Simulation summary

At the r²SCAN with spin–orbit coupling level, ZnSnTeO6 in P-31c shows a spin-orbit-induced spin splitting in the valence band of 0.00 meV, an α (VB spin splitting) of 0.00 eV Å, a conduction-electron spin splitting of 0.00 meV and a conduction-band spin-splitting coefficient α of 0.00 eV Å.
According to r²SCAN+rVV10, YIn2PuSe4 in P2/m has an n-type DOS effective mass of 19 mₑ, a 300 K effective density of conduction-band states N_C of 2.1e+21 cm^-3, an energy distance to the next-lowest conduction band with the same spin orientation of 0.00 eV, an effective mass of holes of 0.43 mₑ, a density-of-states mass m_d* for holes of 0.46 mₑ and an effective density of states for holes at T = 300 K of 7.9e+18 cm^-3.
According to r²SCAN, Cu6Zn3Si in P21/m has a Cu 3d orbital occupancy per atom of 9.8, a centroid of the occupied Cu 3d PDOS (E_F = 0) of -3.49 eV, a Zn 3d orbital occupancy per atom of 10, a centroid of the occupied Zn 3d PDOS (E_F = 0) of -7.81 eV, a Si 3p orbital occupancy per atom of 3.4 and a centroid of the occupied Si 3p PDOS (E_F = 0) of -4.86 eV.
According to r²SCAN, TaV8W3 in P3m1 has a formation energy per atom of -0.07 eV atom⁻¹.
At the HSE level, ZnSc2O4 spinel shows a calculated band gap E_g of 4.88 eV.
According to r²SCAN, Li5Au6Sn in Immm has a R at λ = 450 nm of 73 %, a R at λ = 550 nm of 75 %, a R at λ = 633 nm of 76 % and a R at λ = 650 nm of 76 %.
According to r²SCAN, Pd5Si in C2/m has an ω_p of 5.41 eV, a root-mean-square Fermi velocity of 5.52 ×10⁵ m/s, a λ × ρ_0 of 10.1 ×10⁻¹⁶ Ω m², a ħω_p,min of 4.83 eV, a maximum plasma frequency of 5.75 eV and a figure of merit ρλ along the optimal transport axis of 8.24 ×10⁻¹⁶ Ω m².
According to r²SCAN+rVV10, La4BiSe2S in Imma has a DOS at E_F with SOC of 0.52 per eV per atom.
At the r²SCAN level, LaAg2GaAl in P4/nmm shows a spectral extent of optical hyperbolicity of 0.00 eV and a mean ε2 over 800–2500 nm (interband only, no Drude term) of 34.
According to r²SCAN+rVV10, TlZnInCl4 in P21/m has a minimum Zn–Cl interatomic distance of 2.24 Å, a minimum In–Cl interatomic distance of 3.12 Å and a minimum Tl–Cl interatomic distance of 3.13 Å.
According to r²SCAN+rVV10, BaCuSnSb in Cmcm has a zz component of the Ba electric-field-gradient tensor in its principal axis system of 2.13 ×10²¹ V/m², an asymmetry parameter η of the Ba EFG tensor of 0.12, a Ba NQCC (absolute value) of 12.1 MHz, a highest zero-field quadrupole resonance frequency of the Ba nuclei of 6.08 MHz, a zz component of the Cu electric-field-gradient tensor in its principal axis system of -0.96 ×10²¹ V/m² and an asymmetry parameter η of the Cu EFG tensor of 0.06.
According to r²SCAN, NbFeRh6 in P4/mmm has an unscreened plasma energy of the conduction electrons of 5.39 eV, a minimum unscreened plasma energy over polarizations of 5.14 eV, a lowest plasmon excitation energy of 9.64 eV, a −ε_1/ε_2 at 633 nm of 0.10, a percentage of solar radiation absorbed by an opaque slab of 30 % and a visible transmittance T_vis at a film thickness of 10 nm of 9 %.